Within DFT-LDA, monoclinic Ge6SSe2Te3 [C2/m, No. 12] is found to have a volume of 22.7 Å³ per atom. Pb2HfTiO6 [P4mm] was studied in DFT (PBE), where its volume equals 13.8 Å³ per atom. Mg6S3SeTe2 [Pmm2] was studied in MACE-MPA-0 (machine-learned potential), where its volume equals 27.5 Å³ per atom. Within DFT (PBEsol), monoclinic InScAl2Se6 [Cm, No. 8] is found to have a volume of 23.6 Å³ per atom.